Tantalum at an interstitial site (Ta$_\text{i}$) in zincblende BP [F$\bar{4}$3m] (in the q = +1 charge state) was studied in HSE06 (remark: from a small supercell, whose images affect the defect strongly), where its interatomic distance r between Ta and its 4th–6th closest P atoms equals 2.50 Å and its Ta–P stretching force constant for the 4th to 6th nearest P atoms equals 10.0 eV/Å².